## HgPbCs2I6 (I4/m, No. 87)
r2SCAN results
electronic permittivity: 5.78